First-principles data

1. Nb₄AlSiC₂ [#187]: r2SCAN lattice constant a 3.164 Å, lattice constant c 13.14 Å, density 6.569 g/cm³, mean distance to the nearest neighbour 2.335 Å, shortest distance between two atoms 2.187 Å
2. YMnSiN, (100) thin film, around 7 Å in thickness, indices relative to the ordered structure's axes, outermost Mn exchanged for Ni: LDA work function 3.65 eV